Simulation summary

PET-OMat-S (machine-learned potential) predicts that NbW3RuC5 [P3m1] has a C44 of 179.9 GPa, a ν_VRH of 0.249, a longitudinal sound velocity vl (polycrystalline) of 6.951 km s⁻¹, a polycrystalline transverse sound velocity of 4.020 km s⁻¹ and a θD from elastic constants of 604.4 K. BEEF-vdW predicts that NiSn [P63/mmc] has a calculated band gap of 0.0 eV. HISS gives CuBiS2 [R-3m] a calculated band gap of 1.8 eV. In the lab, CuBiS2 (Pnma) shows a band gap of 1.65 eV. r2SCAN gives Ga6PSb5 [Pmm2] an electron band mass of 0.03 m0.